Calculated properties

alpha-aluminium oxide, F–Ca complex (F_O–Ca_Al), charge +1, spin 1/2, about C1 symmetry, nucleus: F with 2 Al at 1.83 to 1.99 Å and 1 Ca at 2.10 Å, part of the defect, 5.73 Å from the atom with the most spin / r2SCAN on HSE06 geometries (remark: in a test radical the isotropic part was over 25% off the all-electron value) / Fermi contact hyperfine constant for ¹⁹F: -1.03 MHz / anisotropic ¹⁹F hyperfine constant b (A∥ = a + 2b): 0.81 MHz
HfZrO4 (hafnium zirconate) [Pc], Si–F complex (Si_Hf–F_O), polar orthorhombic phase, Hf and Zr in alternate (001) planes, charge 0, spin 1/2, on the O site with 2 Hf and 1 Zr at a mean 2.11 Å, about C1 symmetry, nucleus: F with 1 Hf at 2.07 Å and 1 Zr at 2.19 Å, part of the defect, 2.64 Å from the atom with the most spin / DD-PBE0 on HSE06 geometries (remark: this charge is never the stable one) / Fermi contact hyperfine constant for ¹⁹F: 233 MHz / anisotropic ¹⁹F hyperfine constant b (A∥ = a + 2b): 28.3 MHz / site spin magnetisation (Voronoi-cell integration): 0.039 electrons
hafnon (hafnium(IV) silicate), Ti–F complex (Ti_Hf–F_O), charge 0, spin 1/2, about Cs symmetry, nucleus: F with 1 Si at 1.65 Å and 1 Hf at 2.23 Å, part of the defect, 2.77 Å from the atom with the most spin / DFT-HSE06 (remark: in a test radical the isotropic part was over 25% off the all-electron value) / Fermi contact hyperfine constant for ¹⁹F: 95.6 MHz / anisotropic ¹⁹F hyperfine constant b (A∥ = a + 2b): 14.5 MHz